Computed values

formula, space group, case, functional, strain perpendicular to the (0001) plane [%]
ordered In0.75Ga0.25Te0.5Se0.5, R3m, (0001) plane strained biaxially by -2.4%, HSE06+D3, 1.232
HfTaSe4, P-3m1, (0001) plane strained biaxially by +1%, r2SCAN+D3(BJ), -0.443
InAl4N2P3, R3m, (0001) plane strained biaxially by +2%, hybrid DFT (HSE06), -1.117
W3ZrS7Te, P3m1, -1.6% biaxial strain in the (0001) plane, r2SCAN+D3(BJ), 0.562